DFT results

Pt8Cd in I4/mmm | r²SCAN | mean atomic volume 15.6 Å³ per atom
orthorhombic Au₄Pd₃Ca₂ in #69 | r²SCAN | ρ 11.58 g/cm^3 | energy relative to competing phases -34 meV atom⁻¹ | atomisation energy per atom 3.98 eV atom⁻¹ | DOS at the Fermi level 0.29 per eV per atom